Pt₃Cr in I4/mmm, Co_Pt defect (site 1 of 2), 1 out of 24; r2SCAN; electronic DOS in a window of about ±0.4 eV centered on the Fermi energy: 0.952 states/eV per atom; electron spin polarization in an energy window around EF: -3.36 %; net spin magnetisation per cell: 3.777 μB; highest spin moment of any atom: 3.238 μB
Co₃B(1 0 0) surface in Pnma, d_slab = 7.6 Å; PBEsol; total magnetic moment per atom: 0.89 μB/atom